DFT results

tetragonal YFe4Si2 (P42/mnm, tetragonal), (100) surface plane, 3.5 Å thick film
functional: DFT (r2SCAN)
D(E) averaged from about 0.2 eV below to about 0.2 eV above E_F: 0.740 states/eV per atom
highest spin magnetic moment among all atomic sites: 2.989 μB

orthorhombic ditantalum silicide (Ta2Si) (Pnma, orthorhombic), (100) surface plane, 16.8 Å thick film
functional: DFT-PBEsol
D(E) averaged from about 0.2 eV below to about 0.2 eV above E_F: 0.554 states/eV per atom